{"formula": "α-Al2O3", "sg": "R-3c", "case": "Ni on Al's site, in its lowest form at each charge", "xc": "DD-r2SCAN", "remark": "the supercell may bias an open shell's anisotropy; not checked against measurements", "slope of the defect formation energy versus biaxial strain in the (001) plane (tensile positive) for charge state 0 [meV/%]": -34, "minimum ∂E_form/∂ε over orientations, uniaxial tension along [100] with lateral relaxation, charge state 0 [meV/%]": -43, "dE_f/dε for uniaxial stress ∥ [100] (ε > 0 in tension, q = 0, max. over orientations) [meV/%]": 12}
{"formula": "low quartz (silica)", "case": "As-for-Si substitution adjacent to a vacant O site, minimum-energy configuration at every charge state", "xc": "HSE06 hybrid DFT", "remark": "the supercell may bias an open shell's anisotropy; not checked against measurements", "slope of the defect formation energy versus biaxial strain in the (001) plane (tensile positive) for charge state 0 [meV/%]": 12, "minimum ∂E_form/∂ε over orientations, uniaxial tension along [100] with lateral relaxation, charge state 0 [meV/%]": 0, "dE_f/dε for uniaxial stress ∥ [100] (ε > 0 in tension, q = 0, max. over orientations) [meV/%]": 15}